Simulation summary

Crystal & Space group & Case & Method & Remark & Result \\
\hline
Ni₃In₂Se₂ shandite & - & sulfur-on-selenium substitution (S(Se)), 1 in 8 & DFT (r2SCAN) & - & energy of substitution -0.5 eV \\
RbLiZnO2 & C2/m & - & TM & doubtful: it includes the strain energy of another functional's geometry & formation energy from the elements -1.6 eV atom⁻¹ \\